Lu2ScGa5O12 in I41/acd; r2SCAN meta-GGA; formation energy -2.76 eV/atom
AuBiRa in P6₃/mmc; r2SCAN+rVV10; density 10.22 g/cm³; energy above competing phases 8 meV/atom; cohesive energy 3.51 eV/atom; states at Fermi level 0.04 per eV per atom